DFT results

| Formula | Symmetry | System | measured | Method | Remark | Result |
|---|---|---|---|---|---|---|
| MoSi2C3 | Imm2 | - | - | DFT (PBE) | - | cell volume per atom 11.3 A^3/atom |
| CsCu4As3 | P4/mmm | - | - | DFT (PBE) | - | electronic DOS in a window of about ±0.4 eV centered on the Fermi energy 0.510 states/eV per atom |
| ordered MoS1.5Se0.5 | P2_1/m | two-dimensional (2D) nanosheet, 2 layers | - | r2SCAN+D3(BJ) | - | ionization potential 5.21 eV |
| Na4SeSO8 | F222 | F substituting for O (4-fold site), 1 in 16 | - | r2SCAN meta-GGA | - | cell spin magnetic moment 1 μ_B; maximum local spin moment 0.217 μ_B |
| MgO | Fm-3m | (001) surface, 6.3 Å film | surface energy 1.15 J/m² (single crystal, (001) face, 298 K, in air, cleavage) | vdW-DF-cx | - | surface energy σ 1.28 J m⁻² |
| CsCl-type SiRu | - | neutral interstitial C atom (C_i), 32-atom cell | - | DFT (PBEsol) | - | largest displacement of a host atom 0.333 Å |
| SrHfNb2O8 | Cm | - | - | DFT (PBEsol) | doubtful | m_h* (harmonic average over directions) 3.402 m_e |
| ordered GaAs0.25P0.75 | P-43m | - | - | DFT (PBE) | - | cell volume per atom 21.5 A^3/atom |